{"formula": "Langmuir–Hinshelwood step Al(CH₃CH(CH₂)CH₃)2* + RuCl₄* → Al(CH₃CH(CH₂)CH₃)2Cl* + RuCl₃* on the Al-terminated RuAl(100) slab", "xc": "harmonic transition-state theory on optB88-vdW//rev-vdW-DF2", "remark": "the same calculation in rev-vdW-DF2 missed its lab check on barriers; the barrier may be too low, as DFT didn't follow the whole path", "log10 k_fwd (s⁻¹ per site, unit coverages) at 200 °C": 11.0, "log10 k_fwd (s⁻¹ per site, unit coverages) at 300 °C": 11.2, "log10 k_fwd (s⁻¹ per site, unit coverages) at 400 °C": 11.4}
{"formula": "single adsorbed Co atom on Co(0001) surface-alloyed with Au to 25% of the top layer", "xc": "r²SCAN+rVV10", "remark": "not checked against measurements; the added element's arrangement is assumed", "surface migration energy by the hopping mechanism, easiest direction [eV]": 0.549}
{"formula": "bare TiN(100)", "case": "reaction [C6H6N]* + HfCl4 → Cl* + [C6H6N]HfCl3 at a full inhibitor layer of aniline (bound by aniline → C6H6N* + ½ H2; 4.5 per nm²), 1.78 nm² cell, gas at 10 Pa", "xc": "transition-state theory on r²SCAN+rVV10", "remark": "not checked against measurements; from a constrained structure, not a true saddle; the constraint may raise the top; with estimated vibrations", "lg(A/s⁻¹) for the forward reaction of the adsorbed reactant, T = 250 °C": 11.6, "log10 of the rate constant from the adsorbed state in s⁻¹ at 250 °C": -1.8}
{"formula": "amorphous indium gallium zinc oxide with an atomic ratio of In:Ga:Zn = 1:1:2", "case": "O atom (bonded to 2 In and 1 Zn; 3.58 Å from the defect) at an O vacancy holding one H (charge +1; as H on metal; the missing O was bonded to 1 Ga and 2 Zn; nearest metals Zn at 1.7 Å, Zn at 1.8 Å, Ga at 2.6 Å, Zn at 3.1 Å and Ga at 3.2 Å)", "xc": "LAK on r²SCAN geometries", "remark": "such values missed their lab check; a learned potential made the glass", "electric quadrupole coupling constant C_Q of the O-17 nucleus [MHz]": 4.84}
{"formula": "H₂* → 2 H* on F-precovered Mo(321) (10.8 F/nm²)", "case": "surface cell area 1.11 nm²", "xc": "RPBE//rev-vdW-DF2", "remark": "it binds differently on the clean surface", "transition-state destabilization relative to the clean surface, both energies referenced to the gas (positive = less stable) [eV]": 0.86}
{"formula": "the reaction 2 Co(CO)3(NO)(g) + 1/2 Si2Cl6(g) + 13/2 H2(g) → Co2Si(s) + 6 CO(g) + 3 HCl(g) + 2 NH3(g) + 2 H2O(g)", "xc": "rev-vdW-DF2", "remark": "this method missed its lab check, putting depositions too far uphill", "reaction energy (electronic) [eV]": 0.13, "thermodynamic driving force as ΔG of reaction at 200 °C, each gas at 1 bar [eV]": -2.33, "thermodynamic driving force as ΔG of reaction at 300 °C, each gas at 1 bar [eV]": -2.96, "thermodynamic driving force as ΔG of reaction at 400 °C, each gas at 1 bar [eV]": -3.56}
{"formula": "amorphous HfO2 with 6.7 OH per nm²", "case": "ZrCl4 adsorbed, 1.19 nm² cell", "xc": "HSE06-D3(BJ)//r²SCAN+rVV10", "remark": "not checked against measurements; includes a surface proton's move; one patch of a glass that a learned potential made", "E_ads of the molecule (negative = bound) [eV]": -2.93}
{"formula": "wurtzite GaN with La on 8.33% of the cation sites", "case": "(0001) film at -1% biaxial strain, one quasi-random Ga44La4N48 cell, lowest unconstrained path found for polarization reversal in 48 formula units", "xc": "HSE06 on r²SCAN+rVV10 geometries", "calculated E_g (at the transition state) [eV]": 2.75}
{"formula": "TiBr₄ + (CH₃)₃CNH₂ → Ti((CH₃)₃CNH)Br₃ + HBr (protonolysis, gas phase)", "xc": "PBE0-D3(BJ)//ωB97X-D3(BJ)", "remark": "the same calculation in ωB97M-V missed its lab check on transition metals' reaction enthalpies", "enthalpy of reaction at 298 K [kJ mol⁻¹]": 35.9}
{"formula": "copper (Cu)", "sg": "Fm3̄m", "case": "pair of substitutional ruthenium (replacing copper) and interstitial hydrogen atoms, supercell of 108 sites, pair distance 3.20 Å, 3 shared host neighbours, H with 6 neighbouring Cu", "xc": "PBEsol on rescaled r²SCAN geometries", "remark": "not checked against measurements", "E_bind (> 0 attractive, < 0 repulsive) [eV]": -0.070}
{"formula": "polar dissociation of an isolated ZrCl(OH)₃ molecule to Zr(OH)₃⁺ and Cl⁻ by electron impact", "xc": "r²SCAN-D4//ωB97X-D3(BJ)", "remark": "not checked against measurements", "thermochemical threshold E_th(0 K) [eV]": 7.91}
{"formula": "interstitial N at the tetragonal WSi₂(110)/Si-terminated 3C-SiC(111) coincidence interface", "case": "1 solute per 0.71 nm², 4:9 surface unit cell match, twist angle 0.2°, SiC strain -1.7% and -2.5%", "xc": "DFT (r2SCAN)", "remark": "this method missed its lab check; an idealized interface, with no sites tried inside the SiC; includes a transfer of charge that parted faces wouldn't have", "Rice-Wang strengthening energy per solute atom (positive = strengthening, negative = embrittling), solute remaining on the SiC surface [eV]": -0.52, "change in work of separation per unit area, solute on the SiC fracture surface [J/m^2]": -0.12}
{"formula": "Fe adatom on porous free-standing graphene lacking one six-atom ring, the 6 dangling-bond edge atoms each capped by one H", "xc": "rev-vdW-DF2 on r²SCAN+rVV10 geometries", "remark": "not checked against measurements; a lower path may be missing", "out-of-plane migration barrier through the layer from the landing site [eV]": 1.15}
{"formula": "Ga vacancy near the interface of Al2O3 on GaN(0001)", "case": "6.1 Å into GaN from interface 1, Ga-face GaN (0001) / Al₂O₃, 4-fold N coordination", "xc": "hybrid DFT (HSE06)", "remark": "one site in one model; not converged with the cell's size; this method missed its lab check", "U_eff (q = -2) [eV]": 0.22}
{"formula": "gas-phase reaction MoO2Br2 + Si(NH2)(OSiH3)3 → MoO2(NHSi(OSiH3)3)Br + HBr", "case": "second reactant: a molecular model of an amino group on oxide; surface modeled: silicon oxynitride", "xc": "ωB97M-V//ωB97X-D3(BJ)", "remark": "not checked against measurements; another of the model's groups binds in the highest saddle, which may lie too low", "enthalpy of activation at 298 K (singlet pathway, from separated reactants) [kJ mol⁻¹]": 36.0}
{"formula": "CuAu-ordered Ga₀.₅Al₀.₅As", "case": "Ba(Ga) defect, alloy with an ordered atomic arrangement", "xc": "r²SCAN with HSE06 band edges", "remark": "this method missed its lab check on levels", "0–0 transition energy for electron capture starting from charge state 0 [eV]": 1.12, "reorganisation energy λ for electron capture by a centre of charge 0 [eV]": 0.26, "average phonon energy ⟨ħω⟩ for electron trapping at a defect of charge 0 [meV]": 22, "classical barrier for nonradiative electron capture in the 0 charge state [eV]": 0.70, "emission FWHM at 300 K for electron capture in charge state 0 [eV]": 0.28}
{"formula": "the gas-phase dissociative ionization e⁻ + SiF(OMe)3 → Si(OMe)3 + F⁺ + 2 e⁻", "xc": "ωB97M-V//ωB97X-D3(BJ)", "remark": "not checked against measurements", "thermochemical threshold E_th(0 K) [eV]": 24.53}
{"formula": "InP (space group F-43m) doped with O to 1.2×10²¹ cm⁻³ (6.25% substitution of P)", "case": "ordered neutral dopants, r2SCAN+rVV10 lattice parameters of the pristine host, spin-orbit coupling neglected", "xc": "HSE06 on r²SCAN geometries", "remark": "not checked against measurements; its carriers are neither clearly free nor bound; the conduction band edge is ill-defined", "shift of the lowest split CBM level upon doping [eV]": -1.047, "spectral weight of the lowest sublevel of the split CBM [%]": 61, "doping-induced shift of the second-lowest level of the split conduction band edge [eV]": 0.915, "spectral weight of the first excited sublevel of the split conduction band minimum (CBM) [%]": 27, "ΔE on doping (3rd-lowest sublevel of the split CB edge) [eV]": 1.536, "spectral weight of the third-lowest level into which the conduction band edge splits [%]": 8}
{"formula": "PH₃ adsorbate on a Mo/Si-terminated (110) slab of tetragonal MoSi₂", "xc": "rev-vdW-DF2", "remark": "this method missed its lab check on binding energies", "adsorption free energy in the harmonic approximation at 200 °C and 10 Pa [eV]": -0.39, "adsorption free energy in the harmonic approximation at 300 °C and 10 Pa [eV]": -0.17, "adsorption free energy in the harmonic approximation at 400 °C and 10 Pa [eV]": 0.05}
{"formula": "isolated Se⁰–Rb⁰ atom pair", "case": "minimum-energy electronic state among those found", "xc": "scalar-relativistic r²SCAN", "energy of the next electron configuration found above the lowest at 0.4 Å separation [eV]": 0.06, "energy of the next electron configuration found above the lowest at 0.6 Å separation [eV]": 0.63, "energy of the next electron configuration found above the lowest at 0.7 Å separation [eV]": 0.68, "energy of the next electron configuration found above the lowest at 1 Å separation [eV]": 0.47, "energy of the next electron configuration found above the lowest at 1.1 Å separation [eV]": 0.14, "energy of the next electron configuration found above the lowest at 1.2 Å separation [eV]": 0.65}
{"formula": "Si vacancy near the interface of SiO2 on Si(001) under 1.5% biaxial tension", "case": "Si side of interface 1, 2.1 Å in, site bound to 4 Si", "xc": "DFT (r2SCAN)", "remark": "one site in one model; one charge is only metastable; the defect moves or rebonds away from this site; includes a wider rearrangement of the stack; the same calculation in HSE06 missed its lab check", "thermodynamic charge-state transition energy (+2/+1) from the top of the silicon valence band [eV]": -0.09, "thermodynamic charge-state transition energy (+2/0) from the top of the silicon valence band [eV]": -0.12, "thermodynamic charge-state transition energy (+1/0) from the top of the silicon valence band [eV]": -0.15}
{"formula": "CaCu5-type YCu₅", "case": "crystal structure from r2SCAN", "xc": "r²SCAN with spin–orbit coupling", "G/A (ballistic) across (0001) [×10¹⁵ S/m²]": 0.972, "G/A (ballistic) across (101̄0) [×10¹⁵ S/m²]": 0.590, "G/A (ballistic) across (112̄0) [×10¹⁵ S/m²]": 0.622, "G/A (ballistic) across (101̄1) [×10¹⁵ S/m²]": 0.880}
{"formula": "zinc-blende AlAs", "sg": "F-43m", "case": "Ga on Al's site, in the growth that favours it most, with chemical potentials relative to the elements of 0 eV for Ga and -0.35 eV for Al", "xc": "r²SCAN with HSE06 band edges", "remark": "not checked against measurements", "formation energy in the 0 charge state with the Fermi level at the valence band maximum [eV]": 0.03, "defect formation energy E^f for a mid-gap Fermi level [eV]": 0.03}
{"formula": "CH₃-functionalized a-SiO₂ with 4.1 Si-CH₃ sites per nm²", "case": "C atom (in a molecule with no bond to the surface; bonded to 3 H and N; one of 8 alike) of intact adsorbed Zr(NMe2)4, adsorbed at an areal density of 0.69/nm²", "xc": "r²SCAN ΔSCF on r²SCAN+rVV10 geometries", "remark": "its lab check passed, but had no case like this; one small patch, and a learned potential made the glass", "C 1s core-electron binding energy (CEBE) from the adsorbate-free substrate's vacuum level on a scale anchored to one measured line [eV]": 290.17}
{"formula": "reaction AlH2(Me-amd)* → AlH(Me-amd)* + H* on Al/Rh-terminated RhAl(110)", "case": "Me-amd: N,N'-dimethylacetamidinate", "xc": "harmonic transition-state theory on rev-vdW-DF2", "remark": "this method missed its lab check on barriers", "log10 of the site-normalized backward rate constant in s⁻¹ at unit coverages, 300 °C": 12.5, "log10 of the reactive sticking coefficient at 300 °C": 0.0}
{"formula": "gaseous SiCl2(NHtBu)", "case": "name: (tert-butylamido)dichlorosilicon", "xc": "binary-encounter-Bethe (BEB) theory on Hartree-Fock orbitals with an ωB97M-V threshold", "remark": "not checked against measurements", "⟨σ_ion v⟩ for Maxwellian electrons at kT_e = 2 eV [m³/s]": 4.9e-16, "⟨σ_ion v⟩ for Maxwellian electrons at kT_e = 3 eV [m³/s]": 3.7e-15, "⟨σ_ion v⟩ for Maxwellian electrons at kT_e = 5 eV [m³/s]": 2.5e-14, "⟨σ_ion v⟩ for Maxwellian electrons at kT_e = 10 eV [m³/s]": 1.4e-13}
{"formula": "gaseous IrH(CO)⁻", "case": "anion of: carbonylhydridoiridium", "xc": "ωB97M-V//ωB97X-D3(BJ)", "lowest-energy spin multiplicity": 2}
{"formula": "TiSi₂(001) (Strukturbericht C54, clean surface)", "case": "C atom (bonded to 3 H and C, and to Ti of the surface) of intact adsorbed C2H6, adsorbed at an areal density of 0.64/nm²", "xc": "RPBE ΔSCF on r²SCAN+rVV10 geometries", "remark": "not checked against measurements; the thin slab distorts; the surface is metastable, as it has a lower form", "vacuum-referenced C 1s binding-energy shift (work function of the adsorbate-free surface added) vs. gas-phase C₂H₆ (C bonded to 3 H and C) [eV]": -1.71}
{"formula": "(111)-oriented bixbyite-phase In₂O₃ with HF adsorbed on its previously bare surface at an areal density of 0.6 nm⁻²", "case": "1.78 nm² surface cell", "xc": "HSE06//r²SCAN+rVV10", "vacuum level offset between the modified and unmodified surfaces (modified minus unmodified), referenced to the bulk-like region of the slab [eV]": -0.12}
{"formula": "Bi at the Cu(111)/TiN(111) coincidence interface with Ti-terminated TiN", "case": "minimum-energy interstitial site, 1 solute atom/0.66 nm², supercell matching 4:3 surface cells, rotation θ = 30°, ε(TiN) = -2.4%, -2.4%", "xc": "DFT (r2SCAN)", "remark": "not checked against measurements; an idealized interface, with no sites tried inside the TiN", "E_seg relative to a substitutional site in bulk Cu (negative if bound) [eV]": 0.92}
{"formula": "B19 MoIr", "sg": "Pmma", "case": "crystal structure from r2SCAN, cell edges b, a, c in order of increasing length", "xc": "r²SCAN with spin–orbit coupling + Boltzmann transport with a constant mean free path", "remark": "the same calculation in r2SCAN missed its lab check", "ordinary R_H (B ∥ a, B → 0, 295 K) [×10⁻¹⁰ m³/C]": 1.80, "ordinary Hall coefficient R_0 at 295 K in a weak field parallel to b (negative for electron-like carriers) [×10⁻¹⁰ m³/C]": 1.77, "ordinary Hall coefficient R_0 in the low-field limit (T = 295 K, H ∥ c, negative for electrons) [×10⁻¹⁰ m³/C]": 0.416, "ordinary Hall effect (OHE) coefficient averaged over orientations at 295 K (weak field, negative for electrons) [×10⁻¹⁰ m³/C]": 1.33}
{"formula": "regular Hf-O bond near the interface of monoclinic HfO2(001) on amorphous SiO2", "case": "0.3 Å into the monoclinic HfO2 from interface 1, total charge 0, reaction: Hf-O + HF → Hf-F + H-O", "xc": "hybrid DFT (HSE06)", "remark": "one path at one site in one model; the bonds that change differ from those named; not checked against measurements", "energy change from the isolated neutral site and gaseous HF to the initial state [eV]": -0.19, "ΔE_TS vs. neutral site + HF(g) [eV]": 0.14, "relative energy of the final state (zero: separated neutral site and HF gas molecule) [eV]": -0.26}